First-principles data

| Formula | Space group | System | Functional | Defect formation energy [eV] |
|---|---|---|---|---|
| ordered TiGe0.25Si1.75 | C2 | neutral Ti vacancy defect (site 3 of 3), 24-atom simulation cell, with respect to the elemental phases | PBEsol | 4.01 |